Computed values

Task: estimate the HSE06 result for Fe on the Ni site (11-fold site) in Ge1 Ni2 (#194) (1 out of 24).
Answer: substitution energy E_sub 0.97 eV

Q: What does PET-OMAD-S (machine-learned potential) give for S on the N site (site 2 of 3) in Ca2 Mo1 N3 (#2) (1 out of 18)?
A: The substitution energy E_sub is 0.23 eV.

Task: estimate the r2SCAN result for Ga on the Si site in Al3 Cu1 La3 Si2 (#157) (1 out of 6).
Answer: substitution energy E_sub 0.14 eV

Task: estimate the PET-OMat-S (machine-learned potential) result for Mo on the vanadium site in Ba1 P2 V2 (#139) (1 out of 10).
Answer: substitution energy E_sub 0.33 eV

Task: estimate the r2SCAN result for N on the O site (site 2 of 3) in Ba2 Ir3 O8 (#12) (1 out of 16).
Answer: substitution energy E_sub 2.57 eV

Task: estimate the PBEsol result for Al on the Mn site in Mn1 Na2 O4 Sn1 (#10) (1 out of 4).
Answer: substitution energy E_sub -2.85 eV

Q: What does PBEsol give for Al on the Fe site in Fe1 Ni3 (#194) (1 out of 6)?
A: The substitution energy E_sub is -1.30 eV.

Task: estimate the PBEsol result for Lu on the Y site in Al9 Ca1 Y2 (#166) (1 out of 8).
Answer: substitution energy E_sub 0.21 eV

Task: estimate the HSE06 result for W on the Zr site (site 3 of 3) in Hf1 P6 Zr5 (#12) (1 out of 15).
Answer: substitution energy E_sub 3.96 eV

Task: estimate the PBEsol result for Ge on the Ga site in As4 Ga1 In3 (#38) (1 out of 4) (remark: doubtful).
Answer: substitution energy E_sub 0.96 eV

Q: What does PET-OMAD-S (machine-learned potential) give for As substituting for C in Ge5Si2C (Cmm2) (1 in 4)?
A: The substitution energy E_sub is -1.60 eV.

Q: What does PBEsol give for Pd on the Rh site in Fe4 Ni3 Rh1 (#51) (1 out of 4)?
A: The substitution energy E_sub is -0.01 eV.